DFT results

At the PET-OMAD-S+D3(BJ) (machine-learned potential) level, ZrTi₂Sr₃O₉ [P3̄m1, no. 164] (-2.4% isotropic strain within the (0001) plane) shows a strain energy per atom of 14.82 meV per atom and an average in-plane normal stress (+ tensile, − compressive) of -8.268 GPa.

According to DFT (PBEsol), AlGa₂BN₄ [P3m1, no. 156] has a hole eff. mass (directional harmonic avg.) of 0.613 m_0, a G_VRH of 75.52 GPa, a Hill-averaged Young's modulus of 202.7 GPa, an elastic stiffness constant C11 of 296.5 GPa and an elastic stiffness constant C12 of 198.2 GPa.

At the HSE06+D3(BJ) level, Si3GeTe4I4 [P1] shows a calculated bandgap of 1.47 eV.

At the DFT (LDA) level, Ni₂W₃Ta [Fmm2, no. 42] (remark: doubtful: it includes the strain energy of another functional's geometry) shows an enthalpy of formation of -0.02 eV/atom.